- loss of one H atom from adsorbed AlHI to the Al/Rh-terminated RhAl(110) surface, leaving AlI* and H*: harmonic transition-state theory on r2SCAN+rVV10//rev-vdW-DF2 (remark: the same calculation in rev-vdW-DF2 missed its lab check on barriers; a bond is so stretched that an adsorbate may be little more than its pieces) lg(k_fwd/s⁻¹) at 200 °C 13.0, lg(k_fwd/s⁻¹) at 300 °C 13.0, lg(k_fwd/s⁻¹) at 400 °C 13.0
- the aqueous cleavage of the Si-Ge bond of SiH(GeH3)(SiH3)-GeH3 (a cluster model of SiGe) by HF, 3 further explicit waters, etchant at 1 mol/L, an alternative to the lowest path found, associative path: r2SCAN-D4/SMD//B3LYP-D4 (remark: this method missed its lab check; ωB97M-V's barriers for Ge and SiGe are far above those from measured etch rates) Gibbs free energy of activation ΔG‡ at 25 °C for the greatest climb from the reactants or any previously reached minimum 103.2 kJ/mol
- the gas-phase dissociative ionization e⁻ + SiH2(NHtBu) → SiH(NHtBu)⁺ + H + 2 e⁻: CCSD(T)//ωB97X-D3(BJ) (remark: not checked against measurements) thermochemical threshold at 0 K 10.09 eV
- 4-hydroxypent-3-en-2-one adsorbed on the bare Ta(110) surface, 0.81 intact molecules per nm²: rev-vdW-DF2 d_min(O_ads-Ta_surf) 2.14 Å
- NH2⁻ formation from gaseous As(NH2)2 by electron-induced ion-pair dissociation, leaving As(NH2)⁺: B2GP-PLYP-D3(BJ)//ωB97X-D3(BJ) (remark: not checked against measurements) thermochemical threshold at 0 K 9.60 eV
- NH2 adsorbed on bare Cu(111), coverage 1.14 per nm², intact: RPBE (remark: the same calculation in r2SCAN+rVV10 missed its lab check) Ead (negative values indicate attraction to the surface) -1.98 eV
- MgCl2(10-14), reaction Mg(OCH3)* + Cl* → Mg vacancy + MgCl(OCH3)(g) at a top Mg atom (originally bonded to 5 Cl), 1.56 nm² cell: rev-vdW-DF2//r2SCAN+rVV10 (remark: not checked against measurements) energy required for desorption of the etch product 3.69 eV
- CH2* + O* → CH* + OH* step on the (10-11) surface of Ru: optB88-vdW//rev-vdW-DF2 (remark: the same calculation in rev-vdW-DF2 missed its lab check) Ea relative to separately adsorbed reactants 1.06 eV
- gas-phase abstraction WH2Cp2 + CH3 → WHCp2 + CH4: ωB97M-V//ωB97X-D3(BJ) Eckart transmission coefficient for the highest-energy transition state at 100 °C 1.1, Eckart transmission coefficient for the highest-energy transition state at 200 °C 1, Eckart transmission coefficient for the highest-energy transition state at 300 °C 1, Eckart transmission coefficient for the highest-energy transition state at 400 °C 1
- aqueous hydrolysis of the Si-N bond of SiF3-N(SiH3)2 (Si3N4 cluster model) assisted by ethylenediamine (EDA), plus 3 explicit H2O, etchant conc. 1 M, proceeding associatively: PBE0-D3(BJ)/SMD//B3LYP-D4 (remark: this method missed its lab check; no saddle was found, so a constrained structure stands in for it) free energy of the Si–O bond-forming transition state TS1 relative to the isolated reactants at 25 °C 31.6 kJ/mol
- Ba-doped tetragonal (P42/nmc) ZrO2 with Ba on 3.12% of cation sites and compensating vacancies on 1.56% of O sites, in-plane lattice fixed to the polar phase's (001) plane at -1% biaxial strain, most stable orientation of this phase, one Zr31BaO63 special quasirandom structure: LDA (remark: not checked against measurements) ⟨ε∞⟩ 5.52
- a-InGaZnO (In:Ga:Zn = 1:2:1), Zn atom (bonded to 5 O; 3.62 Å from the defect) at an O vacancy holding one H (charge +1; as H on metal; the missing O was bonded to 2 In and 1 Ga; nearest metals In at 2.0 Å, In at 2.1 Å, Ga at 3.0 Å, In at 3.3 Å and Zn at 3.3 Å): HSE06 on r2SCAN geometries (remark: such values missed their lab check; a learned potential made the glass) ⁶⁷Zn quadrupole coupling C_Q (eQV_zz/h) -27.3 MHz